Calculated properties

* Ti3CN2 in #164, neutral missing Ti atom (next to 6 N), 24-atom host supercell: DFT-PBE N(E) within ~0.4 eV of E_F 0.252 states/eV per atom
* silicon carbide (SiC) in #51, P on the Si site (next to 4 C), 1/16 substitution: GFN1-xTB (tight binding) N(E) within ~0.4 eV of E_F 0.190 states/eV per atom